Simulation summary

Formula; Symmetry; Case; Theory; Remark; Result
α-aluminum(III) oxide; -; Ca–C complex (CaAl–CAl), energetically preferred configuration in each charge state; HSE06 hybrid DFT; "the supercell may bias an open shell's anisotropy; not checked against measurements"; "lowest principal value of the elastic dipole (positive if it expands the crystal) (charge -1, Fermi level at the valence band top) 10.5 eV; middle principal value of the elastic dipole (positive if it expands the crystal) (charge -1, Fermi level at the valence band top) 24.0 eV; highest principal value of the elastic dipole (positive if it expands the crystal) (charge -1, Fermi level at the valence band top) 37.9 eV"
monoclinic hafnium(IV) oxide; P2₁/c; Si–Sc complex (SiHf–ScHf), energetically preferred configuration in each charge state; DD-r2SCAN; not checked against measurements; "lowest principal value of the elastic dipole (positive if it expands the crystal) (charge -1, Fermi level at the valence band top) -18.2 eV; middle principal value of the elastic dipole (positive if it expands the crystal) (charge -1, Fermi level at the valence band top) 3.8 eV; highest principal value of the elastic dipole (positive if it expands the crystal) (charge -1, Fermi level at the valence band top) 9.6 eV"
wurtzite AlN; P63mc; Li on Al's site next to Li on Al's site, in its lowest form at each charge; DD-r2SCAN; "the pair may not be bound; not checked against measurements"; "lowest principal value of the elastic dipole (positive if it expands the crystal) (charge -2, Fermi level at the valence band top) -4.3 eV; middle principal value of the elastic dipole (positive if it expands the crystal) (charge -2, Fermi level at the valence band top) 18.1 eV; highest principal value of the elastic dipole (positive if it expands the crystal) (charge -2, Fermi level at the valence band top) 21.3 eV"
diamond cubic elemental silicon; Fd3̄m; Se–Sb complex (SeSi–SbSi), energetically preferred configuration in each charge state; r2SCAN meta-GGA; -; "lowest principal value of the elastic dipole (positive if it expands the crystal) (charge 0) 6.6 eV; middle principal value of the elastic dipole (positive if it expands the crystal) (charge 0) 6.6 eV; highest principal value of the elastic dipole (positive if it expands the crystal) (charge 0) 14.4 eV"